1. monoclinic ZrO2 [P2_1/c, No. 14], F_{O}–Mg_{Zr}, charge 0, spin 1/2, on the O site with 3 Zr at a mean 2.09 Å, about C1 symmetry, nucleus: Zr with 7 O at 2.05 to 2.25 Å, 2.25 Å from the atom with the most spin: DD-PBE0 on HSE06 geometries (remark: this charge is never the stable one) e²qQ/h (⁹¹Zr) -28.3 MHz, integrated spin magnetization in the atom's Voronoi volume -0.013 electrons